Calculated properties

When oxidation of SiH(NH2)2-H at its Si-H bond by HO2⁻ in aqueous solution (cluster model of H-rich nitride or polysilazane) (3 more waters included explicitly, 1 mol dm⁻³ etchant, oxidation proceeds stepwise) is calculated with ωB97M-V/SMD//B3LYP-D4 (remark: this method missed its lab check), the G_rel of the 3rd intermediate (adduct, T = 25 °C, zero at isolated reactants) is -18.1 kJ/mol and the G(product complex) − G(separated reactants) at 25 °C is -436.6 kJ/mol.

When the aqueous cleavage of the Ta-O bond of TaO(OH)2-OTaO(OH)2 (a cluster model of Ta2O5) by two HF (3 further explicit waters, etchant at 1 mol/L, its parts already together, a path on which the metal first binds the new group) is calculated with PBE0-D3(BJ)/SMD//B3LYP-D4 (remark: this method missed its lab check; includes the metal's uptake of water; the metal may hold too few waters; forms with a further bridge, which can be much lower, were left out), the free-energy change from the separated reactants to the third intermediate at 25 °C (scissile bond intact, incoming non-water group coordinated to the metal) is -115.8 kJ/mol.

We ran r²SCAN-D4/SMD//B3LYP-D4 on the Si(OH)F2-NHSiH3 + NH4⁺/HF2⁻ reaction in water (Si–N cleavage, silicon nitride cluster model) (3 additional explicit water molecules, 1 M preassociated etchant, associative pathway) (remark: this method missed its lab check) and found that its G_rel of the 3rd intermediate (adduct, T = 25 °C, zero at isolated reactants) is -22.8 kJ/mol, its relative Gibbs free energy of transition state 4 at 25 °C (Si–N bond cleavage and H transfer, separated reactants = 0) is -3.5 kJ/mol and its G(product complex) − G(separated reactants) at 25 °C is -52.1 kJ/mol.

When the aqueous cleavage of the Ge-Ge bond of Ge(OH)2F-GeH3 (a cluster model of germanium) by OH⁻ (3 further explicit waters, etchant at 1 mol/L, associative path) is calculated with PBE0-D3(BJ)/SMD//B3LYP-D4 (remark: this method missed its lab check), the G_rel of intermediate 3 (bond cleaved, new substituent on the central atom, 25 °C, zero at isolated reactants) is 64.5 kJ/mol, the ΔG(isolated reactants → H-transfer TS4) at 25 °C is 63.2 kJ/mol and the G(product complex) − G(separated reactants) at 25 °C is -18.2 kJ/mol.

We ran ωB97M-V/C-PCM//B3LYP-D4 on the combined attack of HF(aq) and H3O⁺(aq) that cleaves the Si–N bond in silicon nitride modeled as the cluster SiF3-NHSi(NH2)3 (3 additional explicit water molecules, 1 M preassociated etchant, associative pathway) (remark: this method missed its lab check) and found that its G_rel of the 3rd intermediate (adduct, T = 25 °C, zero at isolated reactants) is -95.6 kJ/mol, its ΔG(INT4) vs. separated reactants (adduct, 25 °C) is -79.4 kJ/mol, its Gibbs energy at 25 °C of the fifth transition state, in which the silicon–nitrogen bond breaks, measured from the separate reactants is -73.8 kJ/mol and its G(product complex) − G(separated reactants) at 25 °C is -105.1 kJ/mol.

We ran ωB97M-V/C-PCM//B3LYP-D4 on the aqueous cleavage of the Si-Si bond of SiH2(NH2)-SiH3 (a cluster model of silicon-rich nitride) by HF2⁻ (3 extra explicit H2O, [etchant] = 1 M, associative pathway) (remark: this method missed its lab check) and found that its G_rel of intermediate 3 (bond cleaved, new substituent on the central atom, 25 °C, zero at isolated reactants) is -5.5 kJ/mol, its ΔG(isolated reactants → H-transfer TS4) at 25 °C is 12.9 kJ/mol and its G(product complex) − G(separated reactants) at 25 °C is -122.2 kJ/mol.